transition-state theory on rev-vdW-DF2//r2SCAN+rVV10 run on bare TiN(100), (benzene)(1,3-cyclohexadiene)ruthenium adsorbed on a full inhibitor layer of butanethiol (bound by BuSH → C4H9S* + ½ H2; 5.6 per nm²), less one molecule per cell,, 1.78 nm² cell (remark: not checked against measurements; the reference layer relaxed to a lower form; with estimated vibrations) finished: log10[k_des,mol (s⁻¹)] at 150 °C = 12.7
transition-state theory on optB88-vdW//r2SCAN+rVV10 run on Pt (111), bare, tricarbonyl(trimethylenemethane)ruthenium adsorbed on a full inhibitor layer of butanethiol (bound by BuSH → C4H9S* + ½ H2; 5.4 per nm²), less one molecule per cell,, simulation cell cross-section 1.67 nm² (remark: not checked against measurements; with estimated vibrations) finished: log10[k_des,mol (s⁻¹)] at 150 °C = 9.3, log10[k_des,mol (s⁻¹)] at 250 °C = 10.9, log10[k_des,mol (s⁻¹)] at 350 °C = 12.0
transition-state theory on rev-vdW-DF2//r2SCAN+rVV10 run on amorphous TiO2 film surface with an areal OH density of 4.1/nm², tetrakis(dimethylamido)hafnium adsorbed on a full inhibitor layer of 3-hexyne (bound by hexyne + H* → C6H11*; 2.7 per nm²), less one molecule per cell,, simulation cell cross-section 1.46 nm² (remark: not checked against measurements; it binds more strongly between the inhibitors; one patch of a glass that a learned potential made; rates may be too high at low temperature; with estimated vibrations) finished: log10[k_des,mol (s⁻¹)] at 150 °C = 12.1
transition-state theory on r2SCAN+rVV10 run on W (110), bare, Mo(CO)6 adsorbed on a full inhibitor layer of trimethylamine (bound by NMe3 → C3H8N* + ½ H2; 3.4 per nm²), less one molecule per cell,, simulation cell cross-section 1.48 nm² (remark: not checked against measurements; with estimated vibrations) finished: log10[k_des,mol (s⁻¹)] at 150 °C = 11.5
transition-state theory on optB88-vdW//r2SCAN+rVV10 run on Ru (0001), bare, HfCl4 adsorbed on a full inhibitor layer of ethanethiol (bound by EtSH → C2H5S* + ½ H2; 6.3 per nm²), simulation cell cross-section 1.57 nm² (remark: not checked against measurements; with estimated vibrations) finished: log10[k_des,mol (s⁻¹)] at 150 °C = 12.7
transition-state theory on optB88-vdW//r2SCAN+rVV10 run on Cu2O(100) slab with 5.6 bridge-bonded OH per nm² (native Cu oxide model), H2 adsorbed on a full inhibitor layer of acetylacetone (enol) (bound by Hacac + OH* → C5H7O2* + H2O; 2.8 per nm²), simulation cell cross-section 1.43 nm² (remark: r2SCAN+rVV10 missed its lab check on layers' densities and losses) finished: log10[k_des,mol (s⁻¹)] at 150 °C = 12.4, log10[k_des,mol (s⁻¹)] at 250 °C = 12.4, log10[k_des,mol (s⁻¹)] at 350 °C = 12.3, log10[k_des,mol (s⁻¹)] at 450 °C = 12.3
transition-state theory on HSE06-D3(BJ)//r2SCAN+rVV10 run on amorphous MoO3, OH coverage 4.1 nm⁻² (native MoOx model), tricarbonyl(trimethylenemethane)ruthenium adsorbed on a full inhibitor layer of acetic acid (bound by AcOH + OH* → C2H3O2* + H2O; 4.1 per nm²), less one molecule per cell,, simulation cell cross-section 1.46 nm² (remark: not checked against measurements; a structure isn't fully relaxed; one patch of a glass that a learned potential made; the reference layer relaxed to a lower form; with estimated vibrations) finished: log10[k_des,mol (s⁻¹)] at 150 °C = 12.0
transition-state theory on optB88-vdW//r2SCAN+rVV10 run on amorphous SiO2 with 4.1 OH per nm², MoO2Cl2 adsorbed on a full inhibitor layer of trimethoxy(propyl)silane (bound by Si(nPr)(OMe)3 + H* → SiC5H13O2* + CH4O; 2.8 per nm²), 1.45 nm² cell (remark: not checked against measurements; one patch of a glass that a learned potential made; the slab has a lower form; with estimated vibrations) finished: log10[k_des,mol (s⁻¹)] at 250 °C = 12.9
transition-state theory on optB88-vdW//r2SCAN+rVV10 run on hydroxylated ZrO2(-111) in the monoclinic phase, with 4.5 bridging OH/nm², HfCl4 adsorbed on a full inhibitor layer of (dimethylamino)trimethylsilane (bound by SiMe3(NMe2) + H* → SiC3H9* + C2H7N; 3.0 per nm²), simulation cell cross-section 1.33 nm² (remark: not checked against measurements; with estimated vibrations) finished: log10[k_des,mol (s⁻¹)] at 150 °C = 12.3
transition-state theory on HSE06-D3(BJ)//r2SCAN+rVV10 run on amorphous Al2O3 film surface with an areal OH density of 7.2/nm², tricarbonyl(trimethylenemethane)ruthenium adsorbed on a full inhibitor layer of butylphosphonic acid (bound by BuPO3H2 + OH* → PC4H10O3* + H2O; 5.4 per nm²), simulation cell cross-section 1.11 nm² (remark: not checked against measurements; one patch of a glass that a learned potential made; the reference layer relaxed to a lower form; the slab has a lower form; with estimated vibrations) finished: log10[k_des,mol (s⁻¹)] at 150 °C = 12.5
transition-state theory on optB88-vdW//r2SCAN+rVV10 run on Cu (111), bare, tris(dimethylamino)(methyl)silane adsorbed, simulation cell cross-section 0.88 nm² (remark: not checked against measurements) finished: log10[k_des,mol (s⁻¹)] at 150 °C = 12.0
transition-state theory on rev-vdW-DF2//r2SCAN+rVV10 run on amorphous HfO2 film surface with an areal OH density of 6.7/nm², methoxo(methyl)bis(methylcyclopentadienyl)hafnium adsorbed on a full inhibitor layer of acetic acid (bound by AcOH + OH* → C2H3O2* + H2O; 6.7 per nm²), less one molecule per cell,, simulation cell cross-section 1.19 nm² (remark: not checked against measurements; one patch of a glass that a learned potential made; with estimated vibrations) finished: log10[k_des,mol (s⁻¹)] at 150 °C = 11.8